First-principles data

Crystal & Symmetry & Case & Method & Remark & Result \\
\hline
trigonal Nb$_{2}$MoReTe$_{8}$ & P3m1 & - & MS0 & doubtful: the cells may be in different spin or electronic states, so their differences needn't come from the stated change & net magnetization 0.10 Bohr magnetons per atom \\
rhombohedral Cd$_{2}$Zn$_{3}$Se$_{3}$Te$_{2}$ & R3m & at 1 GPa & HSE06 hybrid DFT & - & a-axis length 4.241 Å; c 52.45 Å; D$_{calc}$ 5.568 g/cm^3; average nearest-neighbor distance ⟨d$_{NN}$⟩ 2.565 Å; shortest Se–neighbor distance in the first coordination shell 2.451 Å; longest Se–neighbour distance in the first coordination sphere 2.643 Å \\
tetragonal Co$_{2}$Al$_{3}$ & I4/mmm & - & TM & - & net magnetization 0.22 Bohr magnetons per atom \\
trigonal BAl$_{2}$N$_{2}$As & P3m1 & - & PET-OMAD-S (machine-learned potential) & - & incompressibility 161 GPa \\
orthorhombic BaAg$_{2}$AlSe$_{4}$ & I222 & - & PET-OMat-S (machine-learned potential) & - & Voigt–Reuss–Hill shear modulus 11.21 GPa; VRH-averaged elastic modulus E 30.65 GPa; Hill-averaged Poisson ratio 0.367; longitudinal sound velocity v$_{l}$ (polycrystalline) 3.141 km s⁻¹; aggregate shear-wave velocity V$_{S}$ 1.439 km s⁻¹; θ$_{D}$ from the mean sound velocity 161.6 K \\
tetragonal EuFCl & P4/nmm & +1% uniaxial strain along [001] & DFT (PBEsol) & - & mean atomic volume 18.6 Å3/atom \\
GaAl4AsSb4 & Imm2 & at 2 GPa & revTPSS & - & orientationally averaged effective hole mass (harmonic average) 0.184 m_e \\
tetragonal TlAuSe & P4/nmm & - & optB88-vdW & doubtful: it relaxed to a cell whose proportions differ from the given one's by over 8%; without LO-TO splitting & highest optical phonon frequency at Γ 130 cm-1 \\
tetragonal CaTaNbCo$_{3}$ & I4/mmm & - & DFT (PBEsol) & - & incompressibility 129 GPa \\
Ba2ZrSnS6 & Pmn21 & - & HSE06 hybrid DFT & - & calculated band gap 2.17 eV \\
tetragonal KHg$_{4}$Bi$_{3}$ & P4/mmm & -4.5% biaxial strain in the (001) plane, other dimensions held & r2SCAN meta-GGA & doubtful & N(E) within ~0.2 eV of E$_{F}$ 0.357 states/eV per atom \\
WMo2Se4Te2 & P-6m2 & - & r2SCAN meta-GGA & doubtful: it includes the strain energy of another functional's geometry & ΔE$_{f}$ -0.51 eV/atom \\
tetragonal Ta$_{2}$VMo$_{5}$ & I4/mmm & - & r2SCAN meta-GGA & - & single-crystal elastic constant C33 427.4 GPa; single-crystal elastic constant C44 79.81 GPa; Hill-averaged Poisson ratio 0.326; longitudinal sound velocity v$_{l}$ (polycrystalline) 5.682 km s⁻¹; aggregate shear-wave velocity V$_{S}$ 2.885 km s⁻¹; θ$_{D}$ from the mean sound velocity 383.3 K \\
tetragonal Ta$_{3}$Ir$_{4}$Al & P4/mmm & - & r2SCAN meta-GGA & - & ΔE$_{f}$ -0.78 eV/atom \\
monoclinic C$_{7}$H$_{3}$F$_{2}$As & P2$_{1}$/m & - & vdW-DF2 & - & mean atomic volume 13.3 Å3/atom \\
cubic MgNbRuAl & F-43m & - & DFT-LDA & - & CBM effective mass 0.28 m_e \\
L12 TiPt$_{3}$ & - & - & rMS-RPBEl & - & average electron speed at the Fermi level 2.864 10⁵ m/s \\
VSn2TaTe7Se & Pm & at 8 GPa & r2SCAN+D3(BJ) & - & longest Ta–neighbour distance in the first coordination sphere 2.748 Å; dilatation ΔV/V -15.15 % \\
rhombohedral Zr$_{4}$C$_{3}$P & R-3m & - & HSE06 hybrid DFT & - & incompressibility 208 GPa \\
tetragonal SiGe & P-4m2 & +0.5% biaxial strain in the (100) plane & DFT (PBEsol) & - & calculated minimum direct band gap 0.375 eV \\
orthorhombic In$_{2}$Se & Pnnm & - & BEEF-vdW & - & N(E) within ~0.4 eV of E$_{F}$ 0.302 states/eV per atom \\
hexagonal CrIr$_{3}$ & P6$_{3}$/mmc & +1.5% uniaxial strain along [0001] & DFT (PBEsol) & - & N(E) within ~0.2 eV of E$_{F}$ 0.794 states/eV per atom; spin polarisation of the electronic states near the Fermi level 29.41 %; largest atomic spin magnetic moment 0.781 Bohr magnetons; magnetocrystalline anisotropy energy E$_{MCA}$ (positive favors an easy axis) -0.095 meV per atom; magnetocrystalline anisotropy energy density (positive for an easy axis) -1.134 MJ/m³; element-resolved orbital moment for the most magnetic element 0.055 Bohr magnetons \\
rhombohedral In$_{2}$Al$_{5}$As$_{4}$P$_{3}$ & R3m & at 1 GPa & r2SCAN meta-GGA & - & orientationally averaged effective hole mass (harmonic average) 0.313 m_e \\
orthorhombic TaNbPd$_{4}$ & Cmmm & -2% biaxial strain in the (001) plane & MACE-MPA-0 (machine-learned potential) & - & energy relative to the unstrained structure 19.47 meV per atom; mean in-plane stress σ$_{∥}$ (positive = tensile) -10.02 GPa \\